Computed values

Compound	Symmetry	System	Functional	Remark	Result
CsHf3SnSb4(0001)	P6/mmm, hexagonal	-	r2SCAN+rVV10	-	surface energy 0.26 J m⁻²
cesium calcium phosphate	P31c, trigonal	-	r2SCAN+U, scaled to measurement	-	Mn²⁺ emission energy (r2SCAN+U) 2.53 eV
Cs2PdCl4	I4/mmm	(112) surface	r2SCAN+rVV10	-	surface energy 0.19 J m⁻²
FeCoAlSi	F-43m, cubic	-	DFT (r2SCAN)	-	computed band gap 0.00 eV
lithium tungstate	R-3, rhombohedral	-	DFT (r2SCAN)	-	E_ST (electron) 1.08 eV; depth of the electron polaron state below the conduction band minimum 2.42 eV; W-site electron polaron level below the conduction band edge 2.42 eV
Rh3Sn/Rh(111) (ε = −1%, T = 60 °C, p = 100 Pa)	-	-	PBE	counted from water less hydrogen	ΔE_O 1.15 eV
strained Al39Ga9N48:Se with ε = −2%	-	-	HSE (32% exact exchange) with Kumagai-Oba charge correction	-	depth of the (+/−) level 0.375 eV; effective correlation energy U_eff 0.286 eV; photoionization energy 1.42 eV
RbGaTe2	I4/mcm, tetragonal	-	DFT (r2SCAN)	-	computed band gap 1.19 eV
Mo Σ5(310) with B and Be	-	-	PBE	-	grain-boundary energy γ_GB -0.760 J m⁻²; strengthening/embrittling energy (positive if embrittling) -0.608 eV per solute; dilation perpendicular to the boundary plane 0.523 Å
PbGeS2	P21/m	-	vdW-DF3-opt2	-	magnetic moment per atom 0.00 μ_B/atom
Sc2O2Se(11-20)	P-3m1, trigonal	-	r2SCAN+rVV10	-	ionisation energy IE at the slab's level of DFT 4.37 eV; EA (slab functional) 2.96 eV
Hf in siliceous OFF containing 0 Ge	-	-	the DFT code (rVV10)	-	energy released on binding H2O 73.0 kJ mol⁻¹; energy released on binding CH3CN 104 kJ mol⁻¹; theoretical density 1.73 g/cc; largest free sphere diameter 6.0 Å